Computed values

Calculations on Zr2AuGa in P4/mmm with DFT-PBEsol yield a V/N of 18.5 Å3/atom.

Calculations on Ga4Ge2TeSe in I-4 with MS-PBEl (remark: doubtful: the gap is so narrow that the bands may be inverted) yield a harmonic mean of the directional hole effective masses of 0.054 m_0.

Calculations on CdHg4Se2STe2 in Cm with SG4 yield an E_form of -0.18 eV/atom.

With PBEsol+SOC, we obtain for Li2AcBSe2S2 in Fmm2 (remark: doubtful: it includes the strain energy of another functional's geometry) an E_form of -1.26 eV/atom.

Calculations on Ti2Nb3 in R-3m (using the Ti2W3 cell parameters) with DFT-PBEsol yield a density of states within about 0.2 eV of the Fermi energy of 1.499 states/eV per atom, a directionally averaged bare plasma frequency of 5.569 eV, a bare in-plane plasma frequency ω_p,ab of 5.797 eV, an unscreened plasma frequency along c of 5.083 eV, an orientationally averaged ρλ figure of merit of 6.614 10⁻¹⁶ Ω m² and a product of resistivity and electron mean free path in the ab plane of 6.016 10⁻¹⁶ Ω m².

Calculations on Ga2AlP2As in P3m1 (biaxially strained by +3.6% in the (0001) plane) with MS0 yield a V/N of 22.4 Å3/atom.

Calculations on Ca2PdAu in Fm-3m with DFT (r2SCAN) (remark: without LO-TO splitting) yield a top zone-centre optical mode of 213 cm-1.

Calculations on LaScC in Pmmn with DFT-PBEsol yield an E_form of -0.30 eV/atom.

With hybrid DFT (HSE06), we obtain for ZrW2Mo5 in I4/mmm (remark: without LO-TO splitting) a top zone-centre optical mode of 275 cm-1.

Calculations on MgPt6Al in P4/mmm with MACE-MPA-0 (machine-learned potential) yield a lowest q = 0 optical phonon frequency ν_opt (minus sign if imaginary) of 69.24 cm-1.

Calculations on LuCo4Au in F-43m with DFT (r2SCAN) (remark: without LO-TO splitting) yield a top zone-centre optical mode of 279 cm-1.

With DFT (LDA), we obtain for Pd2AuZn in Cmmm a density of states within about 0.4 eV of the Fermi energy of 0.299 states/eV per atom.

Calculations on IrAgZn4Si2 in P-6m2 with DFT (r2SCAN) yield a density of states within about 0.2 eV of the Fermi energy of 0.247 states/eV per atom.

With DFT-PBEsol, we obtain for IrNiSn4 in P4/mmm a density of states within about 0.2 eV of the Fermi energy of 0.340 states/eV per atom, a G_VRH of 40.81 GPa, a Young's modulus E in the Hill approximation of 109.1 GPa, an elastic modulus C11 of 161.5 GPa, an elastic modulus C12 of 90.42 GPa and an elastic modulus C13 of 80.08 GPa.

With hybrid DFT (HSE06), we obtain for NiSn in Pm-3m (remark: without LO-TO splitting) a top zone-centre optical mode of 124 cm-1.

Calculations on Ta2NbSiC4 in P3m1 with hybrid DFT (HSE06) yield an elastic modulus C33 of 391.1 GPa, an elastic modulus C44 of 61.26 GPa, a Voigt-Reuss-Hill Poisson ratio ν_VRH of 0.328, a polycrystalline longitudinal sound velocity of 6.295 km s⁻¹, a polycrystalline shear wave velocity of 3.187 km s⁻¹ and a Θ_D (elastic) of 451.6 K.

With PET-OMAD-S (machine-learned potential), we obtain for Sc6GaN7 in I4/mmm an incompressibility of 192 GPa.

Calculations on NiFe5 in P2/m with PET-OMat-S (machine-learned potential) yield a lowest q = 0 optical phonon frequency ν_opt (minus sign if imaginary) of -49.52 cm-1.

Calculations on RbCaSbI6 in P312 with PET-OMAD-S (machine-learned potential) yield a V/N of 46.4 Å3/atom.

With r2SCAN+SOC, we obtain for SnCSi in Imm2 (+1.2% biaxial strain in the (001) plane) a computed band-gap energy of 0.00 eV.

Calculations on Ba2NiCu in R3m (on the lattice of Ba2PtCu) with DFT (r2SCAN) yield a ρ_ab (phonon-limited, 300 K) of 41.55 μΩ cm, a c-axis resistivity due to electron-phonon scattering at 300 K of 45.78 μΩ cm, an electron-phonon interaction constant lambda of 0.386 and an electronic mean free path ℓ at 300 K of 5.245 nm.

With DFT (r2SCAN), we obtain for RbLi2AsBr6 in R-3 (remark: without LO-TO splitting) a top zone-centre optical mode of 286 cm-1.

Calculations on Ca4PCl5 in C2/m (-2% [100] uniaxial strain) with DFT-PBEsol (remark: without LO-TO splitting) yield a top zone-centre optical mode of 307 cm-1.

Calculations on Sc2PS in P4/mmm with TM (remark: doubtful) yield a mixing energy relative to ScS and ScP in the Fm-3m structure of -54.48 meV atom⁻¹.